C₆H₁₄MgN₈O₁₄ (space group P1̄, triclinic) by r2SCAN+rVV10 → mean Bader charge (Mg) 1.78 e, mean Bader charge (C) 0.62 e, mean Bader charge (O) -0.84 e, mean Bader charge (N) -0.20 e, mean Bader charge (H) 0.56 e
Ca2CuGa3Ge4 (space group P-4m2) by r2SCAN meta-GGA → mean Bader charge (Ca) 1.43 e, mean Bader charge (Cu) -0.21 e, mean Bader charge (Ga) 0.00 e, mean Bader charge (Ge) -0.67 e